According to PBEsol ΔSCF on r2SCAN+rVV10 geometries, a Cl atom (in Cl2HO3Si; bonded to Si; one of 2 alike) of the adsorbed product of the step O-SiHCl2* + O3 → O-SiCl2(OOOH)* (earlier: SiHCl3 binds at O-H and loses Cl as HCl) on α-cristobalite SiO2(101) with 4.9 single silanols per nm² (coverage 0.61 per nm²) (remark: not checked against measurements; the product may have lower forms) has a Cl 2p3/2 binding energy shift relative to Cl bonded to Si in gas-phase SiHCl3 of -0.58 eV. According to PBEsol ΔSCF on r2SCAN+rVV10 geometries, a Cl atom (bonded to Si; one of 2 alike) of intact adsorbed SiHCl3 on clean AlN(10-10) (surface concentration Γ = 1.08 nm⁻²) (remark: not checked against measurements; partly dissociated, with a bond stretched by over 18%; at best metastable, as a reacted form is lower) has a Cl 2p3/2 binding energy shift relative to Cl bonded to Si in gas-phase SiHCl3 of -1.80 eV.